Task: estimate the harmonic transition-state theory on RPBE//rev-vdW-DF2 result for the reaction Mo(CH2CHCH2)Cp(CO)2* → Mo(CH2CHCH2)(CO)2* + (Cp)* on Mo(110) precovered with 11.4 O per nm² (periodic surface cell of 1.75 square nanometres) (remark: the layer has a lower arrangement that the search missed; the layer rearranges into a higher form than its reference, and a lower one may exist; a lower path may have been missed; only an estimate, as no saddle converged; may be too fast, as any rise to the separated fragments isn't counted; DFT didn't follow the whole path).
Answer: log10 of the reaction probability per collision from the gas (300 °C, if the layer doesn't block it) -45.3

Task: estimate the harmonic transition-state theory on rev-vdW-DF2 result for the reaction Ru(CO)5* → Ru(CO)4* + CO* on Ru(0001) precovered with 7.5 H per nm² (1.59 nm² cell) (remark: this method missed its lab check on clean surfaces' barriers; may be too fast, as any rise to the separated fragments isn't counted).
Answer: log10 of the reaction probability per collision from the gas (300 °C, if the layer doesn't block it) 0.0

Task: estimate the harmonic transition-state theory on RPBE//rev-vdW-DF2 result for the decomposition of SiCl4* to SiCl3* + Cl* over Co/Si-terminated CoSi(100) in the presence of coadsorbed CO (3.4 nm⁻²) (periodic surface cell of 1.17 square nanometres) (remark: any barrier to entering the layer is left out; DFT didn't follow the whole path; may be too fast, as any rise to the separated fragments isn't counted).
Answer: log10 of the reaction probability per collision from the gas (300 °C, if the layer doesn't block it) -12.2

Q: What does harmonic transition-state theory on r2SCAN+rVV10//rev-vdW-DF2 give for RhCl(PF3)2* → Rh(PF3)2* + Cl* on Rh(211) precovered with 7.3 CO/nm² (periodic surface cell of 1.78 square nanometres) (remark: the same calculation in rev-vdW-DF2 missed its lab check on clean surfaces' barriers; the slab's lower magnetic state isn't used; may be too fast, as any rise to the separated fragments isn't counted)?
A: The log10 of the reaction probability per collision from the gas (300 °C, if the layer doesn't block it) is 0.0.

Q: What does harmonic transition-state theory on rev-vdW-DF2 give for CH3CH2I* → CH3CHI* + H* on Ir(111) precovered with 2.9 CH2CHCH2/nm² (periodic surface cell of 1.03 square nanometres) (remark: this method missed its lab check on clean surfaces' barriers; the layer rearranges into a higher form than its reference, and a lower one may exist; any barrier to entering the layer is left out)?
A: The log10 of the reaction probability per collision from the gas (300 °C, if the layer doesn't block it) is -5.5.